Computed values

The reaction O-H* + HfCp(OMe)3 → O-Hf(C5H5)(OMe)2* + MeOH (HfCp(OMe)3 = (cyclopentadienyl)trimethoxohafnium) at a full inhibitor layer of bis(dimethylamino)dimethylsilane (bound by SiMe2(NMe2)2 + H* → SiC4H12N* + C2H7N; 2.1 per nm²) on a-SiO₂ (4.1 OH/nm²) (1.45 nm² cell) was studied in r²SCAN+rVV10 (remark: not checked against measurements; one patch of a glass that a learned potential made; the slab has a lower form), where its ΔETS (vs. separated reactants) equals -0.15 eV, its barrier height measured from the adsorbed state equals 0.61 eV, its change in transition-state energy due to the inhibitor (inhibited − uninhibited, most favorable site on each) equals 0.99 eV, its energy of the adsorbed products relative to the separated reactants equals -0.66 eV and its ΔEr for non-interacting reactants going to non-interacting products equals -0.18 eV.